Calculated properties

Q: What does RPBE on r²SCAN geometries give for hafnium diffusing by the vacancy mechanism in tungsten monocarbide in P-6m2, no. 187 (at a W lattice site with a paired W vacancy, rich limits bounded by the pure elements or by spontaneously forming vacancies, no competing compounds included) (remark: the same calculation in r2SCAN missed its lab check; may not be converged with the cell's size; diffusion in real samples may be far faster)?
A: The W-rich activation energy for diffusion via equilibrium vacancies is 9.28 eV and the C-rich activation energy for diffusion via equilibrium vacancies is 8.87 eV.

Task: estimate the HSE06 on r²SCAN+rVV10 geometries result for In/P-substituted TiO2 with the α-PbO2 crystal structure (1 Ti-site In and 1 Ti-site P per 16 f.u.) (lowest-energy configuration found, zero stress, space group P1) (remark: not checked against measurements; the α-PbO2-type cell's phonons weren't tested).
Answer: theoretical E_g 4.25 eV